Simulation summary

With HSE06 ΔSCF on r2SCAN geometries, we obtain for a Sb atom occupying a Ga lattice site in ZnGaInO₄ (#10) (Ga and Zn ordered in rows, charge 0, atom: O with 1 Sb at 2.02 Å, 2 Zn at 2.02 Å and 1 Ga at 2.30 Å, 2.0 Å from the defect) (remark: such values missed their lab check) a core-level O 1s binding-energy shift (relative to the same site in the perfect crystal) of 0.05 eV and a core-level O 1s binding-energy shift (relative to the mean over O's sites in the perfect crystal) of 0.11 eV. With HSE06 ΔSCF on r2SCAN+rVV10 geometries, we obtain for an O atom (in C4H13N2O3Si; bonded to 2 O) of the adsorbed product of the step O-SiH(NMe2)2* + O3 → O-Si(NMe2)2(OOOH)* (earlier: SiH(NMe2)3 binds at O-H and loses NMe2 as HNMe2) on hydroxylated α-cristobalite SiO₂(101) (single silanols, 4.9 OH/nm²) (at a coverage of 0.61/nm²) (remark: not checked against measurements; the product may have lower forms; less sure, as electrons probably drifted into a level that the hole pulls down) a core-level O 1s binding-energy shift (relative to O bonded to 2 O in gaseous O3) of -6.57 eV. Calculations on an O atom (bonded to 3 Al at 1.76 to 1.90 Å; 3.4 Å from the defect's centre; 3.4 Å into the amorphous Al2O3 from the interface) at an O vacancy (charge 0; 2.1 Å into the amorphous Al2O3 from the interface) in a stack of amorphous Al2O3 on amorphous In3GaZn2O8 with HSE06 ΔSCF (remark: atoms' shifts narrowly missed their lab check; one small model of the interface) yield a core-level O 1s binding-energy shift (relative to the same atom without the defect) of -0.04 eV. With HSE06 ΔSCF on r2SCAN geometries, we obtain for a La atom occupying a Hf lattice site neighboring a Zr atom occupying a Hf lattice site in monoclinic HfO₂ (charge -1, atom: O with 1 Zr at 1.97 Å, 1 Hf at 2.07 Å and 1 La at 2.26 Å, 2.0 Å from the defect) (remark: such values missed their lab check) a core-level O 1s binding-energy shift (relative to the same site in the perfect crystal) of -0.61 eV and a core-level O 1s binding-energy shift (relative to the mean over O's sites in the perfect crystal) of -0.87 eV. With HSE06 ΔSCF on r2SCAN geometries, we obtain for an O atom (neighbours Ga at 1.85 Å (which has 4 O), Ga at 1.87 Å (4 O), Ga at 1.91 Å (5 O); 2.41 Å from the defect) at an O vacancy (charge +2; the missing O was bonded to 1 In and 3 Ga; nearest metals Ga at 2.1 Å, Ga at 2.2 Å, Ga at 2.3 Å, In at 2.5 Å and Ga at 3.1 Å) in amorphous In-Ga-Zn-O (In:Ga:Zn = 1:4:1) (remark: not checked against measurements; a learned potential made the glass; includes a lasting rearrangement of the glass; without the cell's charged background, about 0.2 eV higher per unit of positive charge) a core-level O 1s binding-energy shift (relative to its element's mean in the defect-free film) of 0.72 eV. With r2SCAN ΔSCF on HSE06 geometries, we obtain for an O atom (bonded to 2 Si at 1.60 to 1.61 Å with an angle of 164°; 3.5 Å from the defect's centre; 0.6 Å into the amorphous Si4O5N2 from the interface) at a Si dangling bond (backed by three Si, a model of the Pb1 centre) with added SH (charge 0; 0.4 Å into the Si from the interface) in a stack of Si4O5N2 on Si(001) (remark: atoms' shifts narrowly missed their lab check; one small model of the interface) a core-level O 1s binding-energy shift (relative to the mean line inside the amorphous Si4O5N2 without the defect) of -0.54 eV. Calculations on an O atom (bonded to 1 Sn at 1.92 Å, 1 Ga at 1.92 Å and 1 In at 2.07 Å; bonded to the added Sn; 2.3 Å into the amorphous InGa3Zn2O8 from the interface) at Sn on Ga's site with added H (charge +2; 2.3 Å into the amorphous InGa3Zn2O8 from the interface) in a stack of amorphous InGa₃Zn₂O₈ with an amorphous HfO₂ overlayer with r2SCAN ΔSCF on HSE06 geometries (remark: atoms' shifts narrowly missed their lab check; one small model of the interface; includes a wider rearrangement of the stack; atoms move off their sites) yield a core-level O 1s binding-energy shift (relative to the mean line inside the amorphous InGa3Zn2O8 without the defect) of -0.05 eV. Calculations on an O atom (neighbours Ga at 1.79 Å (which has 4 O), In at 2.00 Å (4 O); 2.5 Å from the defect) at an O vacancy (charge +2; the missing O was bonded to 4 Ga; nearest metals Ga at 2.2 Å, Ga at 2.3 Å, Ga at 3.1 Å, Ga at 3.1 Å and Ga at 3.1 Å) in amorphous In-Ga oxide (In:Ga = 1:5) with LAK ΔSCF on r2SCAN geometries (remark: not checked against measurements; a learned potential made the glass; includes a lasting rearrangement of the glass; without the cell's charged background, about 0.2 eV higher per unit of positive charge) yield a core-level O 1s binding-energy shift (relative to its element's mean in the defect-free film) of -0.98 eV. With CCSD(T) with a fixed core hole on r2SCAN+rVV10 geometries, we obtain for an O atom (bonded to S; one of 2 alike) of gaseous sulfuryl chloride (SO2Cl2) (isolated molecule) a core-level O 1s binding-energy shift (relative to O bonded to 2 H in gaseous H2O) of -0.35 eV. With r2SCAN ΔSCF on HSE06 geometries, we obtain for an O atom (bonded to 3 Zr at 2.07 to 2.23 Å; 3.2 Å from the defect's centre; 5.9 Å into the amorphous ZrO2 from the other interface) at an O vacancy (charge 0; 5.7 Å into the amorphous ZrO2 from the interface) in a stack of amorphous Al₂O₃ with an amorphous ZrO₂ overlayer (remark: atoms' shifts narrowly missed their lab check; one small model of the interface; includes a wider rearrangement of the stack) a core-level O 1s binding-energy shift (relative to the mean line inside the amorphous ZrO2 without the defect) of -0.08 eV.